Calculated properties

BEEF-vdW on rescaled rev-vdW-DF2 geometries run on single F-for-Al substitution in the terminating Al plane of Al3Ti(110), F relaxes off the site (remark: the same calculation in rev-vdW-DF2 missed its lab check on pure metals) finished: substitution energy (F taken from gaseous HF minus ½ H2, Al returned to solid Al) = -0.56 eV, segregation energy (from the like site 5.4 Å deep, negative if this site is favored) = -2.81 eV
ωB97M-V/SMD//B3LYP-D4 with no outer waters run on aqueous C2H4N3⁺, singlet, protonated at ring N ×2; ligand, in any protonation state: 1,2,4-triazole finished: intrinsic atomic orbital charge on the most negative donor atom = -0.33 e, intrinsic atomic orbital charge on the most positive H = 0.406 e
B2GP-PLYP-D3(BJ)//ωB97X-D3(BJ) run on gaseous Mg(OAc)2, name: bis(acetato)magnesium (remark: not checked against measurements; the ion is at best metastable) finished: adiabatic electron affinity = -0.13 eV, anion vertical detachment energy = 0.76 eV
RPBE on rescaled r2SCAN geometries run on copper (Cu) [No. 225], free-standing 5.06 nm thick (110) film, 40 atomic layers, 300 K, current along [001] (remark: not checked against measurements) finished: ballistic conductance per width = 62.4 G₀/nm, ballistic conductance per cross-sectional area = 0.931 ×10¹⁵ S/m², ratio to the bulk's ballistic conductance per area = 0.886, ratio to the bulk's conductivity (at the same constant relaxation time) = 0.801
DD-RSH-CAM run on lead zirconate titanate 50/50 (Pb2ZrTiO6) [No. 160], chlorine at an interstitial site (Cl_i) (remark: the guest may have taken a host atom's site; this charge state isn't settled) finished: distance from the Cl atom to its nearest neighbour, Ti (charge +1) = 2.38 Å
rev-vdW-DF2//r2SCAN+rVV10 run on bare WC(0001), ending in W, full inhibitor layer of aniline (bound by aniline → C6H6N* + ½ H2), 0.88 nm² cell, 3.4 molecules per nm² (remark: r2SCAN+rVV10 missed its lab check on layers' densities and losses; another form of the layer is likelier) finished: mean reaction energy per molecule = -1.41 eV, reaction energy of putting back the most weakly held molecule = -0.99 eV
rev-vdW-DF2 run on Mo(CO)5 on Mo(110) finished: shortest bond from adsorbate Mo to surface Mo = 2.62 Å, shortest bond from adsorbate C to surface Mo = 2.07 Å, shortest bond from adsorbate O to surface Mo = 2.10 Å, longest Mo-C bond length within the adsorbate = 2.62 Å, Mo-O bond length within the adsorbate = 2.28 Å, longest C-O bond length within the adsorbate = 1.36 Å
optB88-vdW//rev-vdW-DF2 run on reaction Ru(chd)(CO)3* → Ru(chd)(CO)2* + CO* on Ru/Si-terminated CsCl-type RuSi(110), chd: 1,3-cyclohexadiene (remark: the same calculation in rev-vdW-DF2 missed its lab check; DFT didn't follow the whole path; the saddle is mainly another motion than the bond's breaking) finished: activation barrier from the adsorbed reactant = 0.19 eV, energy of the transition state relative to the gas-phase reactant = -0.53 eV
r2SCAN run on Ta segregated at the Σ5 (310)[001] symmetric tilt grain boundary in fcc Rh, most stable site, one solute atom per 0.91 nm² finished: shortest Ta-Rh distance from the solute = 2.62 Å, Bader charge of the Ta solute = 1.64 e, Voronoi volume of the Ta solute = 13.8 Å³
LDA run on perovskite (SrTiO3)_4 containing 1 substitutional Ba at Sr positions, (110) film clamped to the lattice of SrRuO3, space group Pmm2, pseudocubic axes a ≤ b (remark: not checked against measurements; functionals give different space groups; for one orientation of the dopants; the cell is polar, so this may be a frozen ferroelectric's response; omits the quantum motion that keeps real SrTiO3 non-polar; includes local shifts around the defects) finished: ionic polarization from formal charges = 8.4 μC/cm²
HSE06-D3//r2SCAN+rVV10 run on EtOH adsorbed on hydroxylated monoclinic ZrO2(-111), with 4.5 bridging OH per nm², coverage 0.75 per nm², intact (remark: not checked against measurements; a bond of the surface opens) finished: adsorption energy (negative if bound) = -1.44 eV
HSE06 run on Zr adatom defect in free-standing monolayer WS2 (2H phase) finished: most stable charge with Fermi level in mid gap = 1 e, highest stable charge = 2 e, lowest stable charge = 0.00 e
PBEsol run on 4H-carborundum, lithium at an interstitial site (Li_i), in the lowest form on its migration path (remark: a rival form or path lies close; not checked against measurements) finished: lowest principal value of the elastic dipole (positive if it expands the crystal) (charge +1, Fermi level at the valence band top) = 3.6 eV, middle principal value of the elastic dipole (positive if it expands the crystal) (charge +1, Fermi level at the valence band top) = 8.4 eV, highest principal value of the elastic dipole (positive if it expands the crystal) (charge +1, Fermi level at the valence band top) = 8.4 eV
ωB97X-D3(BJ) run on the reactant complex of the gas-phase reaction SiCl3(CH2CH2CH3) + Si(OH)(OSiH3)3 → SiCl2(OH)(CH2CH2CH3) + SiCl(OSiH3)3, singlet; second reactant: a molecular model of a lone silanol; surface modeled: silica finished: entropy at 298 K and 1 bar relative to the separated reactants = -191.1 J/(mol K), total Hirshfeld charge on the first reactant's atoms = 0.10 e
r2SCAN run on non-crystalline InGaZnO4, In atom (bonded to 6 O; 3.54 Å from the defect) at interstitial H (charge -1; as a hydroxyl; nearest metals Zn at 2.4 Å, Ga at 2.6 Å, In at 2.6 Å, In at 2.9 Å and Zn at 3.2 Å) (remark: not checked against measurements; a learned potential made the glass; it may ionize in a larger cell; metals trap two of the electrons, and in HSE06 such forms are almost never as stable as charge +1; includes a lasting rearrangement of the glass; without the cell's charged background, about 0.2 eV higher per unit of positive charge; with the core hole its sign may differ) finished: initial-state In 1s binding-energy shift (relative to its element's mean in the defect-free film) = -0.17 eV, initial-state In 1s binding-energy shift (relative to the same atom without the defect) = -0.14 eV
r2SCAN ΔSCF on r2SCAN+rVV10 geometries run on bare monoclinic HfO2(-111), C atom (bonded to O and Mo; one of 5 alike) of intact adsorbed Mo(CO)6, coverage 0.76 per nm² (remark: its lab check passed, but had no case like this) finished: core-level C 1s binding energy (from the vacuum level of the adsorbate-free surface, calibrated to one measured line) = 291.94 eV
ωB97X-D3(BJ) run on homogeneous gas reaction SiH3N(CH3)2 + SiCl2 → CH3N(CH3)SiH2SiHCl2 (bond insertion) finished: Si-H distance (reacting bond in the first reactant) = 1.49 Å, Si-H Mayer bond order (reacting bond in the first reactant) = 0.95, Hirshfeld charge on the Si in the first reactant = 0.34 e
scalar-relativistic MP2 run on single gas-phase pair of neutral B and Cd atoms, lowest electronic state found, spin-unrestricted (remark: unlike r2SCAN's) finished: net number of unpaired spins (0.5 Å apart) = 1, net number of unpaired spins (0.9 Å apart) = 1, net number of unpaired spins (1.5 Å apart) = 1, net number of unpaired spins (1.6 Å apart) = 1
RPBE on r2SCAN geometries run on molybdenum hemicarbide (Mo2C) [No. 60], vacancy-mediated migration of copper, on Mo's site, paired with a vacancy of Mo, axes a < c < b (remark: not checked against measurements) finished: solute-vacancy binding energy (positive if they attract) = 0.30 eV
transition-state theory on r2SCAN+rVV10 (no better than guessing on published processes) run on TiN(111), with a full layer of O in the places of the next N, and H on one O in three versus amorphous SiO2 with 4.1 OH per nm², initial uptake of (ethylcyclopentadienyl)(pyrrolyl)ruthenium with no inhibitor, precursor at 10 Pa (remark: this method missed its lab check on sticking probabilities; first steps on ideal surfaces, not a film's selectivity; one patch of a glass that a learned potential made; the slab has a lower form; this approach missed its lab check on selectivity; uptake on SiO2 is rough; uptake on oxidised TiN may be too high) finished: log10 of the uptake rate on oxidised TiN over that on SiO2 (250 °C) = -2.5, log10 of the uptake rate on oxidised TiN over that on SiO2 (350 °C) = -2.9
r2SCAN+rVV10 run on 4-atom Co cluster on TiN(111) capped by 1 ML NH occupying the N sites of the following layer, unreacted with the surface (remark: this method missed its lab check; an idealized termination) finished: energy of the heaped or upright form less the flat-lying form = 0.61 eV
DLPNO-CCSD(T)/CBS//B3LYP-D4 plus ωB97M-V/SMD solvation with no outer waters run on solution-phase reaction C2H4O3 + [SiO2(OH)2]²⁻ → H2O + [SiO(C2H2O3)(OH)2]²⁻ (solvent: water), ligand, in any protonation state: glycolate (remark: not checked against measurements, and ωB97M-V/SMD's mean absolute error on binding constants is 8.1 log units) finished: log10 of the equilibrium constant at 25 °C = 15.1
scalar-relativistic r2SCAN run on single gas-phase pair of neutral Al and Ru atoms, lowest electronic state found, classical scattering by the repulsive part of the potential, by centre-of-mass energy (remark: not checked against measurements) finished: momentum-transfer cross section (at 100 eV) = 3.58 Å², momentum-transfer cross section (at 300 eV) = 2.17 Å², momentum-transfer cross section (at 1000 eV) = 1.07 Å², momentum-transfer cross section (at 3000 eV) = 0.514 Å²
B3LYP-D4/C-PCM run on second TS in the In-O bond-breaking reaction of the In2O3 model cluster In(OH)2(H2O)-OIn(OH)2(H2O) with HF2⁻(aq), 3 further explicit waters, etchant at 1 mol/L, a path on which the metal first binds the new group; at this point: In-F forms finished: In-O distance (bond to the leaving group) = 2.149 Å, magnitude of the imaginary frequency = 91 cm-1, In-F distance (forming bond) = 2.876 Å, angle between the forming bond and the bond to the leaving group = 61 degrees